{"compound": "NaIrTe2", "space_group": "P-3m1, trigonal", "method": "LDA (VWN)", "electron effective mass m* [m_0]": 0.21}
{"compound": "ScTlS2", "space_group": "R-3m, rhombohedral", "method": "r2SCAN", "remark": "doubtful: two programs disagree under PBEsol", "electron effective mass m* [m_0]": 0.82}
{"compound": "Al3PAsSb", "space_group": "C2221, orthorhombic", "method": "r2SCAN+D3(BJ)", "remark": "doubtful", "electron effective mass m* [m_0]": 0.31}
{"compound": "BiSAt", "space_group": "P21/m, monoclinic", "method": "LDA", "electron effective mass m* [m_0]": 0.21}
{"compound": "Au2Al2Se3Te", "space_group": "C2, monoclinic", "method": "OFR2", "electron effective mass m* [m_0]": 0.19}
{"compound": "BeCdSn2P4", "space_group": "I-4, tetragonal", "method": "PBEsol+D3", "remark": "doubtful", "electron effective mass m* [m_0]": 0.10}
{"compound": "CuGa3As2Se2", "space_group": "P-4m2", "method": "HLE17", "electron effective mass m* [m_0]": 0.05}
{"compound": "Cd6Te5Se", "space_group": "Cm, monoclinic", "method": "LDA", "remark": "doubtful: the gap is so narrow that the bands may be inverted", "electron effective mass m* [m_0]": 0.03}
{"compound": "BaCaBiBr", "space_group": "R-3m", "method": "r2SCAN", "electron effective mass m* [m_0]": 0.67}
{"compound": "BeCd2ZnTe4", "space_group": "R3m, rhombohedral", "method": "rVV10+U", "electron effective mass m* [m_0]": 0.09}
{"compound": "Ba2TiSnS6", "space_group": "R-3, rhombohedral", "method": "r2SCAN", "electron effective mass m* [m_0]": 1.41}
{"compound": "LiYPtSi", "space_group": "F-43m", "method": "r2SCAN", "electron effective mass m* [m_0]": 0.47}